r2SCAN run on Mg4Ga2N in I41/amd finished: near-Fermi-level density of states (DOS, window half-width ≈ 0.4 eV) = 0.149 states/eV per atom
r2SCAN run on YHSe2, free-standing 2D crystal finished: VBM depth below vacuum = 6.26 eV
r2SCAN run on Zr5RhZn4 in No. 123, (110) surface plane, 9.4 Å thick film finished: work function φ = 4.08 eV
BLYP run on MgPb2Sn2Se5 in No. 44, (010) surface plane, 12.0 Å thick film finished: calculated direct band gap = 0.970 eV
r2SCAN run on HfCoSi in No. 62, tungsten on the hafnium site, x_W = 12.5% finished: near-Fermi-level density of states (DOS, window half-width ≈ 0.4 eV) = 0.577 states/eV per atom
r2SCAN run on LuSi2NbO8 in No. 82, neutral vacancy on the silicon sublattice (site 2 of 2), supercell size: 48 atoms finished: total magnetic moment per cell = 4 μ_B, max. atomic spin moment ms = 0.744 μ_B
r2SCAN+D3(BJ) run on CaZn2Al2 in P4/nmm, (110) surface, 8.3 Å film finished: work function φ = 3.92 eV
PBEsol run on CaPdBi, (100)-oriented slab, roughly 11 angstroms thick, using the ordered phase's crystallographic axes, outermost bismuth atoms replaced by indium finished: near-Fermi-level density of states (DOS, window half-width ≈ 0.2 eV) = 0.464 states/eV per atom
rev-vdW-DF2 run on CuC4N6 in No. 136 finished: cell volume per atom = 15.2 Å^3/atom
PBEsol run on Nb3Se in Pm-3n finished: calculated VBM–CBM gap = 0.00 eV
WC run on Mg6Pt2Ag in No. 164, (10-10) surface plane, 8.0 Å thick film (remark: doubtful) finished: near-Fermi-level density of states (DOS, window half-width ≈ 0.2 eV) = 0.375 states/eV per atom
HISS run on Sr2SiO4 in No. 70, (010) surface plane, 5.1 Å thick film finished: VBM depth below vacuum = 6.66 eV
r2SCAN run on Mg6TiO8 in No. 225 finished: unit-cell edge length a = 8.427 angstrom
PBEsol+DMFT run on TaNi14Ga in No. 123, neutral vacancy on the nickel sublattice (site 1 of 5), supercell size: 32 atoms finished: maximum long-time d-shell magnetic moment in the paramagnetic phase = 0.369 μ_B, largest instantaneous d-shell magnetic moment = 1.049 μ_B
r2SCAN+rVV10 run on Pb2Sn2SeTe3 in No. 12, (010) surface plane, 11.1 Å thick film finished: VBM depth below vacuum = 4.45 eV
r2SCAN run on CrMn2Ga in No. 123, (110) surface plane, 8.0 Å thick film (remark: doubtful) finished: average nearest-neighbor distance ⟨dNN⟩ = 2.647 angstrom, height difference between the highest and lowest nuclei in the film = 7.406 angstrom, smallest interatomic separation = 2.613 angstrom
PBEsol+DMFT run on RbMnP in No. 129, (100) surface plane, 13.4 Å thick film finished: maximum long-time d-shell magnetic moment in the paramagnetic phase = 3.062 μ_B, largest instantaneous d-shell magnetic moment = 3.303 μ_B
SevenNet-0 (machine-learned potential) run on K2HOCl in No. 11 finished: cell volume per atom = 22.4 Å^3/atom
PBEsol run on CoGaGe in No. 129 finished: net magnetic moment μ = 0.16 Bohr magnetons per atom
r2SCAN+D3(BJ) run on InSbSSe2 in P3m1, sheet, 2 layers finished: CBM effective mass = 0.20 mₑ
mBEEF run on MnRuNiGa in No. 216 finished: calculated VBM–CBM gap = 0.00 eV
r2SCAN run on TaNbMoP3 in No. 38, (010) surface plane, 4.9 Å thick film (remark: doubtful: the cells may differ in a second way, such as a distortion that only some of them made, so their differences needn't come from the stated change) finished: work function φ = 4.43 eV
HSE06 run on beta-WP2, (100) surface plane, 9.5 Å thick film (remark: doubtful: it includes the strain energy of another functional's geometry) finished: E_surf = 2.74 J/m^2
r2SCAN+rVV10 run on CoNi6Cu in No. 123 finished: near-Fermi-level density of states (DOS, window half-width ≈ 0.4 eV) = 0.980 states/eV per atom, spin polarization near the Fermi level = -70.23 %, max. atomic spin moment ms = 2.054 μ_B
HSE06 run on AuSb in No. 166, (11-20) surface plane, 4.1 Å thick film finished: near-Fermi-level density of states (DOS, window half-width ≈ 0.2 eV) = 0.218 states/eV per atom
rVV10 run on InGaS2Se in No. 36, free-standing 2D crystal, layer count 1 finished: electron affinity (EA) = 4.96 eV
r2SCAN run on Sc4Ga2O in I4/mmm finished: formation energy = -1.37 eV/atom
HSE06 run on Hf3CSb in No. 63 finished: near-Fermi-level density of states (DOS, window half-width ≈ 0.4 eV) = 0.327 states/eV per atom
PBEsol+D3 run on MgHgZn2Te4 in No. 160, indium on the zinc site (site 2 of 2), substituted fraction x = 1/8 finished: calculated gap between the highest occupied and lowest unoccupied levels = 0.000 eV
r2SCAN run on ZrWCoSi2 in No. 119, niobium on the tungsten site, substituted fraction x = 1/5 finished: near-Fermi-level density of states (DOS, window half-width ≈ 0.4 eV) = 0.601 states/eV per atom, spin polarization near the Fermi level = -11.67 %, total magnetic moment per cell = 10.99 μ_B, max. atomic spin moment ms = 1.604 μ_B
PBEsol run on BaLa2Pt in No. 166, (11-20) surface plane, 10.6 Å thick film finished: E_surf = 0.76 J/m^2
PBEsol run on In7P4As2Sb in No. 8, neutral vacancy on the indium sublattice (site 6 of 7), 42-atom cell, chemical potentials of the pure elements finished: formation energy E_f = 3.78 eV